DFT results

the In (101) (I4/mmm)/HoHg (111) (Pm-3m) interface, lattice match 4 was studied in r²SCAN+rVV10, where its work of separation per unit area equals 2.00 J/m², its shortest interatomic distance across the interface equals 3.15 angstrom and its contact potential difference Φ(film) − Φ(substrate) equals 1.25 eV.